Computed values

unpassivated Pd(111) surface, reaction SiH2Cl2 → SiH2Cl* + Cl* (dissociative adsorption), periodic surface cell, 1.05 nm² | r²SCAN+rVV10 (remark: other bonds change too; r2SCAN+rVV10's magnetism here may be an artefact) | zero-point correction to the reaction energy (from the separated reactants to the product): -0.09 eV
hexagonal lanthanum oxide (P-3m1), Ge-H pair (Ge_La–H_i), charge +2, C1 symmetry, local vibrational mode: the highest of 3 found about its light atoms, mainly a stretch of O-H | PBEsol at r²SCAN's lattice (remark: rough, as the stretch pulls hard on its neighbours) | harmonic wavenumber: 3143 cm-1
NiSi2 (nickel disilicide) (Fm-3m), Cl at a vacancy of Si near Si on Ni's site | LAK + defect scattering theory (remark: not checked against measurements; the real crystal may never be dilute in its defects) | residual resistivity in the dilute limit: 39.7 μΩ cm per at.%
amorphous SiO2 slab bearing 4.1 OH per square nanometer of surface, band of the skeletal bend at CH bonded to two C and Ru (mixed with the bend of CH bonded to two C and Ru; skeletal bend at Ru bonded to five C and two O; one mode per cell) at the reacting site before the step O-H* + O-Ru(EtCp)* → (O)2Ru* + EtCpH (earlier: Ru(EtCp)(dmpd) binds at O-H and loses dmpd as Hdmpd; dmpd = 2,4-dimethylpentadienyl), supercell cross-section 1.5 nm² | GGA-PBEsol (remark: not checked against measurements; one small patch, and a learned potential made the glass) | infrared intensity (per cell, field normal to the surface): 0.1 km/mol